DFT results

| Formula | Space group | System | Method | Lowest q = 0 optical phonon frequency ν_opt (minus sign if imaginary) [cm-1] |
|---|---|---|---|---|
| InAlPSb | Pmm2 | -1% uniaxial strain along [001] | DFT-LDA | 64.63 |